Q: What does r2SCAN+rVV10 give for half-Heusler TiPdSn?
A: The ΔHf is -0.64 eV atom⁻¹.

Task: estimate the r2SCAN+rVV10 result for TaMoSe4 [Cm].
Answer: ΔHf -0.83 eV atom⁻¹

Task: estimate the r2SCAN+rVV10 result for CaRuSi [No. 129].
Answer: ΔHf -0.70 eV atom⁻¹

Q: What does r2SCAN give for ThCr2Si2-type PrNi2As2?
A: The ΔHf is -0.87 eV atom⁻¹.

Q: What does r2SCAN give for Ga3AsS3 [No. 7]?
A: The ΔHf is -0.70 eV atom⁻¹.

Q: What does PBE give for TlCa3F4 [No. 123]?
A: The ΔHf is -2.99 eV atom⁻¹.

Task: estimate the HSE06 result for BeAl2SiN4 [I-4].
Answer: ΔHf -1.37 eV atom⁻¹

Q: What does r2SCAN+rVV10 give for CsCu2I3 [No. 63]?
A: The ΔHf is -0.73 eV atom⁻¹.

Task: estimate the r2SCAN result for LiSrFe4P4 [No. 123].
Answer: ΔHf -0.61 eV atom⁻¹

Task: estimate the PBEsol result for KZr3C2O2 [No. 166].
Answer: ΔHf -1.81 eV atom⁻¹

Task: estimate the r2SCAN result for Hf2Si2SeS [No. 99].
Answer: ΔHf -1.17 eV atom⁻¹

Q: What does r2SCAN give for LiRuIr2Zn2 [Amm2] (no spin)?
A: The ΔHf is -0.12 eV atom⁻¹.

Q: What does r2SCAN+D4 give for AsOCl [No. 14]?
A: The ΔHf is -1.12 eV atom⁻¹.

Q: What does r2SCAN give for Ba5Mg44P10 [Cmmm]?
A: The ΔHf is -0.43 eV atom⁻¹.

Q: What does r2SCAN+rVV10 give for SbCl4F [No. 82]?
A: The ΔHf is -1.23 eV atom⁻¹.

Task: estimate the r2SCAN result for PbO [No. 72].
Answer: ΔHf -1.23 eV atom⁻¹
When PbO (phase not stated) is measured, the formation enthalpy is -217.86 kJ/mol (298 K).